[r²SCAN] interstitial O at the metastable form of the coincidence interface of Al-terminated θ-CuAl2(001) with Ta-terminated WC-type TaN(0001), 1 solute per 1.08 nm², 3:15 surface unit cell match, twist angle 15°, TaN strain 0.1% and -3.7% (remark: not checked against measurements; an idealized interface, with no sites tried inside the TaN; the clean interface may be only metastable; the host has moments that may be an artifact; the conductor would break within itself first; the fracture surfaces are metastable): E_seg^FS, interstitial solute from bulk CuAl2 to the TaN fracture surface (negative = bound) = -1.60 eV